First-principles data

| Crystal | Symmetry | System | Theory | Remark | E$_{vac}$ − E$_{VBM}$ [eV] |
|---|---|---|---|---|---|
| KLiCu$_{2}$Cl$_{4}$ (001) | I222 | 4.0 Å thick film | GGA-PBEsol | - | 5.57 |
| SnSi$_{6}$C (010) | Cm | 7.3 Å thick film | HSE | - | 4.74 |
| CoI$_{3}$ | C2/m | 2D slab, layer count 2 | DFT-LDA | - | 5.53 |
| CdZn$_{3}$Se$_{3}$Te (11$\bar{2}$0) | P3m1 | 4.1 Å thick film | r²SCAN | - | 6.15 |
| Sr2AuN | R3m | (11-20) surface, 7.6 Å film | vdW-DF3-opt2 | - | 2.40 |
| MgPSe3 | R-3 | sheet, 1 layer | r²SCAN+rVV10 | - | 6.24 |
| CaPb2Br6 | C2/m | sheet, 1 layer | r²SCAN+rVV10 | - | 7.26 |
| Sn$_{3}$GeS$_{4}$Se$_{4}$ | - | 2D slab | GGA-PBEsol | - | 5.90 |
| SrAuAs (11$\bar{2}$0) | P6$_{3}$/mmc | 8.9 Å thick film | r²SCAN | - | 3.83 |
| BaTiS4 | C2/c | (110) surface, 12.7 Å film | optB86b-vdW | - | 4.94 |
| SnGeSTe | Pm | sheet, 1 layer | r²SCAN+rVV10 | doubtful | 4.82 |
| BaCaTe$_{4}$ (100) | P4/nbm | 3.4 Å thick film | N12 | - | 4.19 |
| americium(III) chloride (0001) | P6$_{3}$/m | 4.1 Å thick film | HSE03 | - | 7.82 |
| MgCd$_{2}$Hg$_{2}$S$_{5}$ (100) | Imm2 | 6.2 Å thick film | r²SCAN | - | 5.69 |
| Na2TiO3 | C2/c | (001) surface, 5.0 Å film | LAK | - | 5.03 |
| Cd$_{5}$STe$_{4}$ (11$\bar{2}$0) | R3m | 9.0 Å thick film | r²SCAN | - | 5.66 |